NbW3Te8, sheet | PET-MAD-S 1.6 (machine-learned potential) (remark: doubtful: the cell and its end members may not have kept one structure) | energy of mixing from WTe2 and NbTe2 as such sheets: -17.43 meV/atom